Simulation summary

monoclinic Pd₂AsPBr₂ in P2₁ by PBEsol (remark: doubtful: it includes the strain energy of another functional's geometry) → energy of mixing from PdPBr and PdAsBr in the P212121 structure 0.750 meV/atom